r²SCAN run on fluorite-type AuGa₂ finished: density of states at the Fermi level = 0.28 per eV per atom
r²SCAN run on Fe6NiGe6 (Immm) finished: density of states at the Fermi level = 0.45 per eV per atom
r²SCAN run on Mg2Al (P-62m) finished: density of states at the Fermi level = 0.37 per eV per atom
r²SCAN run on NbPtZn (P6₃/mmc) finished: density of states at the Fermi level = 0.38 per eV per atom
r²SCAN run on CoPd₅Se (P4/mmm) finished: density of states at the Fermi level = 0.38 per eV per atom
r²SCAN run on CaLaZn2Si2 (P-3m1) finished: density of states at the Fermi level = 0.41 per eV per atom
r²SCAN run on Y₅Ge₆ (Cmmm) finished: density of states at the Fermi level = 0.38 per eV per atom
r²SCAN run on Zr₆Ru₅Pd (Immm) finished: density of states at the Fermi level = 0.66 per eV per atom
r2SCAN+rVV10 run on Y₄SbPTe₂ (P2/m) finished: density of states at the Fermi level = 0.40 per eV per atom
r²SCAN run on Pt₅InTe (P4/mmm) finished: density of states at the Fermi level = 0.44 per eV per atom
r²SCAN run on Sr₂AuSi₃ (Fmmm) finished: density of states at the Fermi level = 0.11 per eV per atom
r2SCAN+rVV10 run on Y₄Se₂S (R3̄m) finished: density of states at the Fermi level = 0.56 per eV per atom
r²SCAN run on Ba2PdCuZn6 (Fm-3m) finished: density of states at the Fermi level = 0.56 per eV per atom
r²SCAN run on Y₄PtAl (F4̄3m) finished: density of states at the Fermi level = 0.92 per eV per atom
r²SCAN run on Sc₄PdAl₃ (P4/mmm) finished: density of states at the Fermi level = 0.37 per eV per atom
r²SCAN run on LaZnGa₄ (Cmcm) finished: density of states at the Fermi level = 0.34 per eV per atom